Simulation summary

According to r2SCAN+rVV10//rev-vdW-DF2, CH2C* → CH2* + C* on Ru/Si-terminated RuSi(110) (CsCl structure) (remark: not checked against measurements) has a reaction energy (each species adsorbed separately) of 1.18 eV. At the rev-vdW-DF2 level, the elementary step SiF(ads) + H(ads) → HF(ads) + Si(ads) on Mo(110) (remark: not checked against measurements) shows a reaction energy (each species adsorbed separately) of 1.89 eV. According to optB88-vdW//rev-vdW-DF2, the reaction EtCpH* → (EtCp)* + H* on Al/Co-terminated CoAl(110) (EtCpH: 1-ethylcyclopentadiene) (remark: not checked against measurements) has a reaction energy (each species adsorbed separately) of -0.26 eV. According to optB88-vdW//r2SCAN+rVV10, the reaction HfCl4 → HfCl3* + Cl* at a full inhibitor layer of CF3COOH (bound by CF3COOH → C2OF3* + O* + ½ H2; 3.4 per nm²) on bare tungsten(110) (1.48 nm² supercell) (remark: not checked against measurements) has a reaction energy (from the separated reactants to the adsorbed products) of -1.54 eV. According to rev-vdW-DF2//r2SCAN+rVV10, the reaction SiH4 → SiH3* + H* on bare Ru(0001) (1.01 nm² cell) (remark: not checked against measurements; other bonds change too) has a reaction energy (from the separated reactants to the adsorbed products) of -2.98 eV. At the optB88-vdW//rev-vdW-DF2 level, the elementary step *SiN → *N + *Si on Ir(111) (remark: not checked against measurements) shows a reaction energy (each species adsorbed separately) of -0.61 eV. According to RPBE//rev-vdW-DF2, the elementary step CHNH* → CNH* + H* on Si-terminated MoSi2(10-11) (hexagonal phase) (remark: not checked against measurements) has a reaction energy (each species adsorbed separately) of 0.50 eV. According to HSE06-D3(BJ)//r2SCAN+rVV10, the etch step (*Ge)(*GeH)2GeH + HCl(g) → (*Ge)(*GeH)2GeCl + H2(g) (HCl replacing H) on Ge(110), with one H on each top Ge atom (1.36 nm² cell) (remark: not checked against measurements; a state may be no true minimum) has a reaction energy (from the separated reactants to the adsorbed products, before desorption) of -0.72 eV and a desorption energy of the gaseous product of 0.04 eV. According to rev-vdW-DF2//r2SCAN+rVV10, the reaction [C6H6N]* + Ru(tmm)(CO)3 → [C6H6N]Ru(tmm)(CO)2* + CO (Ru(tmm)(CO)3 = tricarbonyl(trimethylenemethane)ruthenium) at a full inhibitor layer of aniline (bound by aniline → C6H6N* + H*; 1.4 per nm²) on dehydrated amorphous SiO2 with 1.4 free OH groups per nm² and strained, exposed Si atoms (1.45 nm² supercell) (remark: not checked against measurements; one patch of a glass that a learned potential made; the slab has a lower form) has a reaction energy (from the separated reactants to the adsorbed products) of 0.91 eV and a reaction energy (from the separated reactants to the separated products) of 1.11 eV. At the rev-vdW-DF2 level, *CCHCHCHC → *CCHCHCC + *H over Rh(211) (remark: not checked against measurements) shows a reaction energy (each species adsorbed separately) of 0.41 eV. At the optB88-vdW//rev-vdW-DF2 level, Ta(CH3CH(CH2)CH3)I4* dissociation to TaI4* and CH3CH(CH2)CH3* on Al-terminated Al3Ta(110) (remark: this method puts whole depositions too far uphill) shows a reaction energy (each species adsorbed separately) of -1.12 eV. According to r2SCAN+rVV10, the reaction HfCl4 → HfCl3* + Cl* at a full inhibitor layer of ethanol (bound by EtOH → C2H5O* + H*; 5.1 per nm²), less one molecule per cell, on clean C54-TiSi2(001) (1.57 nm² supercell) (remark: not checked against measurements; the inhibitors move aside, over an unknown barrier; the slab has a lower form) has a reaction energy (from the separated reactants to the adsorbed products) of -1.22 eV.